Computed values

compound  symmetry  system  experimental value  functional  remark  result
gamma′-Ni3Al  Pm-3m, cubic  -  saturation moment per atom = 0.0563 μB (magnetization measurement)  r2SCAN  -  magnetic moment 0.2 μB per atom
AgCd2AlTe4  I-42m, tetragonal  -  -  r2SCAN  -  bulk modulus 44 GPa
B2 CoSi  -  -1% uniaxial strain along [111]  -  r2SCAN  -  magnetic moment 0.5 μB per atom
Hg2Be2S3Te  P4mm  -  -  r2SCAN  -  density of states within about 0.2 eV of the Fermi level 0.290 states/eV per atom
As2S7  P-1  -  -  PET-OMAD-S+D3(BJ) (machine-learned potential)  -  lowest optical phonon at the zone centre (negative if imaginary) 45.06 cm⁻¹
CuGePSe  R3m, rhombohedral  -0.75% biaxial strain in the (10-10) plane  -  r2SCAN  -  lattice constant c 18.91 Å; density 5.065 g/cm³; mean distance to the nearest neighbour 2.273 Å; shortest distance from Ge to its first shell of neighbours 2.351 Å; longest distance from Ge to its first shell of neighbours 2.422 Å; strain normal to the (10-10) plane 0.719 %
InGaB2As4  Cm, monoclinic  at 5 GPa  -  LDA  doubtful: the gap is so narrow that the bands may be crossed or inverted  computed smallest direct gap 0.195 eV
Ni5Al4Ge  P4/mmm, tetragonal  -  -  LDA  -  formation energy -0.6 eV per atom
Ta2Co3NiSi4  C222, orthorhombic  on the lattice of Hf2Co3NiSi4  -  PBEsol  -  bulk modulus 185 GPa
Pd3TeSe5  R3  -  -  r2SCAN  -  lattice constant a 6.601 Å; lattice constant c 15.17 Å; density 7.322 g/cm³; mean distance to the nearest neighbour 2.551 Å
La2YO2  I4/mmm  -  -  PET-OMat-S (machine-learned potential)  -  bulk modulus 32 GPa
Sr2Ta2O7  Cmc21, orthorhombic  -0.75% uniaxial strain along [010]  -  PBEsol  doubtful  hole mass (harmonic mean over directions) 1.874 m_e
CsGeO6Cl  P312, trigonal  -  -  HSE06  -  electron effective mass 0.66 electron masses
MgLa2FeO6  C2/m, monoclinic  at 6 GPa  -  r2SCAN  -  largest spin moment on one atom 1.751 μB
PdGeS4  P2/m  -  -  r²SCAN+D3(BJ)  -  mean distance from the S site to its 3 nearest neighbours 2.386 Å
PtCuGaCd  F-43m, cubic  -  -  HSE06  -  bulk modulus 134 GPa